{"compound": "ZrSeTe", "space_group": "C2/m, monoclinic", "method": "rVV10", "compression modulus [GPa]": 30}
{"compound": "Sr3Cr2O8", "space_group": "R-3m, rhombohedral", "system": "[0001] axis strained uniaxially by -0.75%", "method": "GGA-PBEsol", "remark": "doubtful: differences from other cells or methods may come from unequal k-meshes, smearings or other settings", "max. atomic spin moment ms [Bohr magnetons]": 0.718}
{"compound": "Ac2Lu4O8IBr", "space_group": "I4/mmm, tetragonal", "method": "MACE-MPA-0+D3(BJ) (machine-learned potential)", "remark": "without LO-TO splitting", "top zone-centre optical mode [1/cm]": 635}
{"compound": "Ca4FeNi2C5", "space_group": "C2/m, monoclinic", "system": "(001)-plane biaxial strain: +3%", "method": "GGA-PBEsol", "remark": "not the ground state", "largest Ca–ligand distance in the first coordination shell [Å]": 3.268, "relative change in the (001) interplanar spacing [%]": -3.282}